DFT results

| Crystal | System | Theory | Result |
|---|---|---|---|
| scandium–rhenium neutral-atom pair in isolation | spin-polarized (unrestricted), lowest state found | scalar-relativistic r²SCAN | ⟨S²⟩ at 0.7 Å 0.00; ⟨S²⟩ at 0.8 Å 0.00; ⟨S²⟩ at 0.9 Å 0.00; ⟨S²⟩ at 1 Å 0.00; ⟨S²⟩ at 1.1 Å 0.00; ⟨S²⟩ at 1.2 Å 0.00 |
| an isolated pair of neutral Ca and Cu atoms | lowest electronic state found, spin-unrestricted | scalar-relativistic r²SCAN | ⟨S²⟩ at 0.5 Å 3.75; ⟨S²⟩ at 0.6 Å 0.77; ⟨S²⟩ at 0.7 Å 0.76; ⟨S²⟩ at 0.8 Å 0.76; ⟨S²⟩ at 0.9 Å 0.76; ⟨S²⟩ at 1 Å 0.76 |
| lithium–vanadium neutral-atom pair in isolation | spin-polarized (unrestricted), lowest state found | scalar-relativistic r²SCAN | ⟨S²⟩ at 1.3 Å 12; ⟨S²⟩ at 1.4 Å 12; ⟨S²⟩ at 1.5 Å 12; ⟨S²⟩ at 1.6 Å 12; ⟨S²⟩ at 1.8 Å 6.07; ⟨S²⟩ at 2 Å 6.07 |
| cobalt–strontium neutral-atom pair in isolation | spin-polarized (unrestricted), lowest state found | scalar-relativistic r²SCAN | ⟨S²⟩ at 1.2 Å 0.75; ⟨S²⟩ at 1.3 Å 0.75; ⟨S²⟩ at 1.4 Å 0.75; ⟨S²⟩ at 1.5 Å 0.75; ⟨S²⟩ at 1.6 Å 0.76; ⟨S²⟩ at 1.8 Å 0.95 |